According to r2SCAN on HSE06 geometries, Ca_In in bixbyite In2O3 [Ia-3, #206] (S = 1/2 center of charge 0 and roughly C1 symmetry, on the In site coordinated by 6 O at 2.18 Å on average) (remark: a lower, rearranged state exists) has a net spin on all the Ca atoms of 0.00 electrons, a net spin on all the In atoms of -0.03 electrons and a net spin on all the O atoms of 1.03 electrons.